Calculated properties

We ran r2SCAN on rhombohedral Pd₃Se₂ (space group R32, No. 155) and found that its resistivity from phonons at 300 K (in the basal plane) is 26.28 μΩ cm, its resistivity from phonons at 300 K (along c) is 25.72 μΩ cm, its electron-phonon coupling constant λ is 0.255 and its electrons' mean free path at 300 K is 8.984 nm.
We ran PBEsol on tetragonal CaGe₂Ir₂ (space group I4/mmm, No. 139) and found that its resistivity from phonons at 300 K (in the basal plane) is 24.47 μΩ cm, its resistivity from phonons at 300 K (along c) is 29.25 μΩ cm, its electron-phonon coupling constant λ is 0.726 and its electrons' mean free path at 300 K is 4.170 nm.
We ran r2SCAN on tetragonal PdRu₂W (space group P4/mmm, No. 123) and found that its resistivity from phonons at 300 K (in the basal plane) is 10.98 μΩ cm, its resistivity from phonons at 300 K (along c) is 12.94 μΩ cm, its electron-phonon coupling constant λ is 0.358 and its electrons' mean free path at 300 K is 10.04 nm.
We ran r2SCAN on tetragonal W₇Ta (space group P4/mmm, No. 123) and found that its resistivity from phonons at 300 K (in the basal plane) is 5.225 μΩ cm, its resistivity from phonons at 300 K (along c) is 5.384 μΩ cm, its electron-phonon coupling constant λ is 0.175 and its electrons' mean free path at 300 K is 25.92 nm.
We ran PBEsol on tetragonal Cu₂NbHfSi₄ (space group P4mm, No. 99) (using the TiNbCu₂Si₄ cell parameters) and found that its resistivity from phonons at 300 K (in the basal plane) is 14.40 μΩ cm, its resistivity from phonons at 300 K (along c) is 53.24 μΩ cm, its electron-phonon coupling constant λ is 0.175 and its electrons' mean free path at 300 K is 17.82 nm.
We ran r2SCAN on cubic Ni₃RuSi₈ (space group Pm3̄m, No. 221) (+0.8% biaxial strain parallel to (001)) and found that its resistivity from phonons at 300 K (in the basal plane) is 14.79 μΩ cm, its resistivity from phonons at 300 K (along c) is 16.36 μΩ cm, its electron-phonon coupling constant λ is 0.285 and its electrons' mean free path at 300 K is 13.87 nm.
We ran r2SCAN on TaCu2Al (space group P4/mmm) (remark: doubtful) and found that its resistivity from phonons at 300 K (in the basal plane) is 34.78 μΩ cm, its resistivity from phonons at 300 K (along c) is 21.60 μΩ cm, its electron-phonon coupling constant λ is 0.460 and its electrons' mean free path at 300 K is 4.353 nm.
We ran r2SCAN on trigonal Zn₂AuY₃ (space group P3̄m1, No. 164) and found that its resistivity from phonons at 300 K (in the basal plane) is 46.48 μΩ cm, its resistivity from phonons at 300 K (along c) is 67.93 μΩ cm, its electron-phonon coupling constant λ is 0.589 and its electrons' mean free path at 300 K is 3.275 nm.
When hexagonal Zr₆Si₂P (space group P6̄2m, No. 189) (using the Zr₆Al₂P cell parameters) is calculated with PBEsol, the resistivity from phonons at 300 K (in the basal plane) is 74.29 μΩ cm, the resistivity from phonons at 300 K (along c) is 16.06 μΩ cm, the electron-phonon coupling constant λ is 0.180 and the electrons' mean free path at 300 K is 10.22 nm.
When NbAl (space group P63/mmc) is calculated with r2SCAN, the resistivity from phonons at 300 K (in the basal plane) is 14.81 μΩ cm, the resistivity from phonons at 300 K (along c) is 28.83 μΩ cm, the electron-phonon coupling constant λ is 0.502 and the electrons' mean free path at 300 K is 7.340 nm.
We ran r2SCAN on TiCu2Ga (space group P63/mmc) and found that its resistivity from phonons at 300 K (in the basal plane) is 38.79 μΩ cm, its resistivity from phonons at 300 K (along c) is 42.74 μΩ cm, its electron-phonon coupling constant λ is 0.363 and its electrons' mean free path at 300 K is 4.724 nm.
We ran r2SCAN on tetragonal NbBa₂S₂Se₂ (space group I4/mmm, No. 139) and found that its resistivity from phonons at 300 K (in the basal plane) is 89.35 μΩ cm, its resistivity from phonons at 300 K (along c) is 194.5 μΩ cm, its electron-phonon coupling constant λ is 0.446 and its electrons' mean free path at 300 K is 3.272 nm.
When tetragonal WTa₂B₂ (space group P4/mbm, No. 127) is calculated with r2SCAN, the resistivity from phonons at 300 K (in the basal plane) is 23.30 μΩ cm, the resistivity from phonons at 300 K (along c) is 15.13 μΩ cm, the electron-phonon coupling constant λ is 0.198 and the electrons' mean free path at 300 K is 13.75 nm.
When hexagonal ordered Hf₁.₅Zr₀.₅CN (space group P6̄m2, No. 187) is calculated with r2SCAN, the resistivity from phonons at 300 K (in the basal plane) is 41.83 μΩ cm, the resistivity from phonons at 300 K (along c) is 24.02 μΩ cm, the electron-phonon coupling constant λ is 0.507 and the electrons' mean free path at 300 K is 5.994 nm.
We ran r2SCAN on hexagonal Au₄PdSr (space group P6̄m2, No. 187) and found that its resistivity from phonons at 300 K (in the basal plane) is 14.86 μΩ cm, its resistivity from phonons at 300 K (along c) is 10.87 μΩ cm, its electron-phonon coupling constant λ is 0.279 and its electrons' mean free path at 300 K is 14.51 nm.
We ran PBEsol on Ti2LiSb3 (space group P-4m2) (on the lattice of Ti2ZnSb3) and found that its resistivity from phonons at 300 K (in the basal plane) is 71.31 μΩ cm, its resistivity from phonons at 300 K (along c) is 116.4 μΩ cm, its electron-phonon coupling constant λ is 0.438 and its electrons' mean free path at 300 K is 2.717 nm.